Calculated properties

With HSE06, we obtain for the Li–Sn complex (Li_Ga–Sn_Ga) in gallium nitride (GaN) (in its lowest form at each charge) (remark: not checked against measurements) a Fermi level above E_V at which the stable charge state changes between 0 and -1, for a hydrostatic volume change of -1.5% of 0.838 eV, a Fermi level above E_V at which the stable charge state changes between 0 and -1, for a hydrostatic volume change of +1.5% of 0.878 eV, a Fermi level above E_V at which the stable charge state changes between 0 and -1, with -2% biaxial strain in the (001) plane of 0.799 eV, a Fermi level above E_V at which the stable charge state changes between 0 and -1, with +2% biaxial strain in the (001) plane of 0.795 eV, a thermodynamic transition level (0/-1) relative to the valence band maximum, uniaxial stress along [100] giving -1% strain, energetically preferred orientation of 0.820 eV and a thermodynamic transition level (0/-1) relative to the valence band maximum, uniaxial stress along [100] giving +1% strain, energetically preferred orientation of 0.849 eV.